Calculated properties

Pt₃Zn, (111) surface slab, thickness of about 9 Å, with substitution of the outermost Zn by Li
functional: WC
density of states within about 0.2 eV of the Fermi level: 0.955 states/eV per atom

orthorhombic ZrPtSi₂ (Pmc2₁, No. 26), (010)-oriented surface, 6.9-Å-thick slab
functional: r2SCAN
density of states within about 0.2 eV of the Fermi level: 0.654 states/eV per atom

TaS2 (R-3m)
functional: r²SCAN+rVV10
density of states within about 0.2 eV of the Fermi level: 0.509 states/eV per atom

hexagonal LuLa (P6̄m2, No. 187), (112̄0)-oriented surface, 5.3-Å-thick slab
functional: PBEsol
remark: doubtful
density of states within about 0.2 eV of the Fermi level: 1.929 states/eV per atom

tetragonal HfTa₂C₃ (I4/mmm, No. 139)
functional: PBEsol
density of states within about 0.2 eV of the Fermi level: 0.286 states/eV per atom

trigonal RuCoNi (P3m1, No. 156), (112̄0)-oriented surface, 3.9-Å-thick slab
functional: PBE
density of states within about 0.2 eV of the Fermi level: 1.609 states/eV per atom
spin polarisation near the Fermi level: -35.82 %
largest spin moment on one atom: 1.889 μB

Ag, (001) surface slab, thickness of about 10 Å, with substitution of the outermost Ag by Au
functional: PBE
density of states within about 0.2 eV of the Fermi level: 0.283 states/eV per atom

CrPtTe2 (P-3m1)
functional: PBE
density of states within about 0.2 eV of the Fermi level: 0.636 states/eV per atom
mean Fermi velocity: 4.867 10⁵ m/s
spin polarisation near the Fermi level: 5.84 %
largest spin moment on one atom: 2.861 μB

rhombohedral IrCoSi₄ (R3̄m, No. 166), (112̄0)-oriented surface, 7.7-Å-thick slab
functional: PBE
density of states within about 0.2 eV of the Fermi level: 0.500 states/eV per atom

WPt (P4/mmm)
functional: PBEsol
density of states within about 0.2 eV of the Fermi level: 0.743 states/eV per atom
mean Fermi velocity: 4.536 10⁵ m/s

gamma′-Cu₃Al, (001)-oriented surface, 9.1-Å-thick slab
functional: r2SCAN
density of states within about 0.2 eV of the Fermi level: 0.318 states/eV per atom

FeAl (Pm-3m), (110) surface, 10.1 Å film
functional: PBEsol
density of states within about 0.2 eV of the Fermi level: 1.010 states/eV per atom
spin polarisation near the Fermi level: -54.77 %
largest spin moment on one atom: 1.851 μB

orthorhombic NbW (Cmmm, No. 65)
functional: PBE
density of states within about 0.2 eV of the Fermi level: 0.574 states/eV per atom
mean Fermi velocity: 7.989 10⁵ m/s

hexagonal TaNbC₂ (P6̄m2, No. 187)
functional: PBEsol
density of states within about 0.2 eV of the Fermi level: 0.810 states/eV per atom
mean Fermi velocity: 3.403 10⁵ m/s
shear modulus (Hill average): 127.1 GPa
Young's modulus (Hill average): 334.3 GPa
elastic constant C11: 508.9 GPa
elastic constant C12: 188.1 GPa

monoclinic CoCu₄ (C2/m, No. 12), (100)-oriented surface, 14.6-Å-thick slab
functional: PBE
density of states within about 0.2 eV of the Fermi level: 0.743 states/eV per atom
spin polarisation near the Fermi level: -54.48 %
largest spin moment on one atom: 1.562 μB

WTiO4 (Cmmm), (010) surface, 10.3 Å film
functional: optB88-vdW
density of states within about 0.2 eV of the Fermi level: 0.739 states/eV per atom

Ba2N (R-3m), (11-20) surface, 6.0 Å film
functional: PBEsol
density of states within about 0.2 eV of the Fermi level: 0.539 states/eV per atom

hexagonal CoCu (P6̄m2, No. 187)
functional: PBEsol
density of states within about 0.2 eV of the Fermi level: 1.035 states/eV per atom
mean Fermi velocity: 3.193 10⁵ m/s
spin polarisation near the Fermi level: -68.22 %
largest spin moment on one atom: 1.709 μB
shear modulus (Hill average): 74.59 GPa
Young's modulus (Hill average): 199.4 GPa

Fe2P-type Pt2Ge (P-62m), (10-10) surface, 17.8 Å film
functional: PBE
density of states within about 0.2 eV of the Fermi level: 0.277 states/eV per atom

tetragonal LaPd₂Sb₂ (P4/nmm, No. 129), (100)-oriented surface, 4.6-Å-thick slab
functional: r2SCAN
density of states within about 0.2 eV of the Fermi level: 0.482 states/eV per atom

trigonal Ti₃CN₂ (P3̄m1, No. 164), (101̄0)-oriented surface, 10.5-Å-thick slab
functional: PBE
density of states within about 0.2 eV of the Fermi level: 0.394 states/eV per atom

rhombohedral PtNiSe₂ (R3m, No. 160), two-dimensional crystal, number of layers: 1
functional: LDA
density of states within about 0.2 eV of the Fermi level: 0.648 states/eV per atom

orthorhombic HfWO₄ (Cmmm, No. 65), (010)-oriented surface, 7.0-Å-thick slab
functional: r2SCAN
density of states within about 0.2 eV of the Fermi level: 0.562 states/eV per atom

orthorhombic MnCoAs (Pmm2, No. 25), (100)-oriented surface, 8.8-Å-thick slab
functional: LDA
density of states within about 0.2 eV of the Fermi level: 1.013 states/eV per atom
spin polarisation near the Fermi level: -10.53 %
largest spin moment on one atom: 3.529 μB